DFT results

compound  method  remark  result
P4/mmm NbRu(111) on R-3c InF3(01-12), fit 2  r2SCAN+rVV10  this method failed a lab check: work of separation  work of separation 2.02 J/m²
Cmcm Y3Ge4(001) on Fm-3m MgO(100)  r2SCAN+rVV10  -  shortest distance across 2.41 Å; interface dipole 1.17 eV